First-principles data

Formula, Space group, System, Functional, Remark, Result
Ta2Ti3C2N3, "P-6m2, #187", -, PBEsol, -, calculated bandgap energy 0.00 eV
HgPtCl6, C2/m, +1.5% uniaxial strain along [001], vdW-DF, -, E_strain 0.451 meV/atom; uniaxial stress (tension positive) 0.345 GPa
AlBiO3, "C2/m, #12", ε_biax = +2% in the (001) plane, MS1, -, E_strain 4.524 meV/atom; mean in-plane normal stress in the tension-positive convention 3.361 GPa
YHfPt4Al2, P-6m2, -, PET-OMat-S (machine-learned potential), without LO-TO splitting, highest Γ-point phonon frequency 309 1/cm
Mo2Co3Cu, "P-6m2, #187", -, EAM (force field), -, min. optical phonon freq. at Γ (imag. as negative) 48.00 1/cm
Ga3NP2, P63mc, -, PET-MAD-S 1.6 (machine-learned potential), -, volume 17.1 Å3/atom
KNaCdTe2, "I-4m2, #119", -, r²SCAN, -, directional harmonic mean hole mass ⟨1/mh*⟩⁻¹ 0.584 m₀
Mn2CoSn, "F-43m, #216", ε_biax = +2% in the (111) plane, WC, "doubtful: the run may have ended in a false, metastable or unconverged electronic or spin state", spin polarisation in the vicinity of the Fermi level -56.86 %; highest spin magnetic moment among all atomic sites 3.291 Bohr magnetons
SrSiN2, "I-42d, #122", -, PBEsol, -, total (electronic + ionic) dielectric constant 14.7
HfTeSe, "C2/m, #12", pressurized to 4 GPa, rVV10, without LO-TO splitting, highest Γ-point phonon frequency 206 1/cm
Zn3BeN2O, "P4/mmm, #123", -, r²SCAN, -, heat of formation -0.51 eV atom⁻¹
Ru3Al5, "Amm2, #38", constrained to the Ag3Al5 lattice, HSE06, -, density of electronic states g(E) within roughly 0.2 eV on either side of the Fermi level 0.483 states/eV per atom
Rb4BeP2, "R-3m, #166", -, LDA, -, volume 33.1 Å3/atom
Nb3Mn2Fe, P4/mmm, -, PBEsol, -, volume 13.9 Å3/atom
CaMgAgAlS4, I-4, -, r2SCAN+D3(BJ), -, heat of formation -1.46 eV atom⁻¹
Cd3Hg2S5, I-4m2, -, LDA, -, heat of formation -0.56 eV atom⁻¹
TiMo2Co, "Imm2, #44", -, r²SCAN, without LO-TO splitting, highest Γ-point phonon frequency 295 1/cm
PdAgN2, R-3m, -, HSE06, -, min. optical phonon freq. at Γ (imag. as negative) 105.0 1/cm
Fe3CoNi, Cmcm, -, PBEsol, -, total magnetic moment per atom 1.94 Bohr magnetons per atom
SrAl2Te4, "P4/nbm, #125", -, PBEsol, -, Debye temperature from elastic constants 195.0 K
MnNi4, "I4/m, #87", -, HSE06, doubtful: it relaxed to a cell whose proportions differ from the given one's by over 8%, heat of formation -0.18 eV atom⁻¹
YCo2Ge2, "I4/mmm, #139", ε_biax = -1.5% in the (001) plane, HSE06, -, calculated bandgap energy 0.00 eV
WTiSiC3, P3m1, -, r²SCAN, without LO-TO splitting, highest Γ-point phonon frequency 793 1/cm
CsLiSO4, "F-43m, #216", -, HSE06+BSE, -, Eb^exc of the direct-exciton ground state 1.310 eV; n(589 nm) with excitonic effects 1.622